{"compound": "Ta3Re4Si", "space_group": "Pmmm", "method": "DFT-r2SCAN", "mass density [g/cm³]": 17.61, "mean distance to the closest neighbouring atom [Å]": 2.681, "a [Å]": 3.171, "b-axis lattice constant [Å]": 4.430, "lattice parameter c [Å]": 8.831, "⟨d_NN⟩ (Ta site, 8-fold coordination) [Å]": 2.730}
{"compound": "Nb6MnIn", "space_group": "Pm-3", "method": "DFT-r2SCAN", "mass density [g/cm³]": 8.664, "mean distance to the closest neighbouring atom [Å]": 2.580, "a [Å]": 5.185, "⟨d_NN⟩ (In site, 12-fold coordination) [Å]": 2.925}
{"compound": "Zr4AgC2Bi", "space_group": "P-6m2", "method": "DFT-r2SCAN", "mass density [g/cm³]": 8.091, "mean distance to the closest neighbouring atom [Å]": 2.511, "a [Å]": 3.385, "lattice parameter c [Å]": 14.59, "⟨d_NN⟩ (Ag site, 6-fold coordination) [Å]": 3.068}
{"compound": "CsMg2Cd2As3", "space_group": "P4mm", "method": "DFT-HSE06", "mass density [g/cm³]": 4.731, "mean distance to the closest neighbouring atom [Å]": 2.832, "a [Å]": 4.513, "lattice parameter c [Å]": 10.88, "smallest separation between any cadmium atom and another atom [Å]": 2.698}
{"compound": "CrS2", "space_group": "Fmm2", "method": "r2SCAN+D3(BJ)", "mass density [g/cm³]": 3.946, "mean distance to the closest neighbouring atom [Å]": 2.274, "a [Å]": 3.037, "b-axis lattice constant [Å]": 12.28, "lattice parameter c [Å]": 5.239, "⟨d_NN⟩ (Cr site, 6-fold coordination) [Å]": 2.276}
{"compound": "Cr2NbTe6", "space_group": "P-31m", "method": "DFT-PBEsol", "remark": "not the ground state", "mass density [g/cm³]": 7.091, "mean distance to the closest neighbouring atom [Å]": 2.685, "a [Å]": 6.363, "lattice parameter c [Å]": 6.427, "⟨d_NN⟩ (Nb site, 6-fold coordination) [Å]": 2.765}
{"compound": "PbSnBeSe3", "space_group": "P21/m", "method": "DFT-HSE06", "mass density [g/cm³]": 5.685, "mean distance to the closest neighbouring atom [Å]": 2.503, "a [Å]": 8.983, "b-axis lattice constant [Å]": 3.948, "lattice parameter c [Å]": 9.452, "∠(a, c) of the conventional cell [deg]": 94.65}
{"compound": "CsRb2TcO4", "space_group": "I-4", "method": "DFT-HSE06", "mass density [g/cm³]": 4.199, "mean distance to the closest neighbouring atom [Å]": 2.201, "a [Å]": 6.420, "lattice parameter c [Å]": 8.938}